Calculated properties

When the (001) surface of PbZrO3 (I4/mcm) (ending in PbO over ZrO2, from the bulk band edges) is calculated with r²SCAN, the CBM depth below vacuum is 3.06 eV.

We ran r²SCAN on a (110) slab of Nb₂CaO₄ (Pbcm) (2 Nb termination above 4 O and Ca, from the bulk band edges) and found that its CBM depth below vacuum is 2.14 eV.

When a (201) slab of VAg₃Se₂S₂ (Cmm2) (Se termination above Se and 3 Ag, from the bulk band edges) is calculated with HSE, the CBM depth below vacuum is 4.70 eV.

When the (001) surface of Ba2MgO3 (C2/c) (ending in O over Ba, from the bulk band edges) is calculated with r²SCAN, the CBM depth below vacuum is 0.56 eV.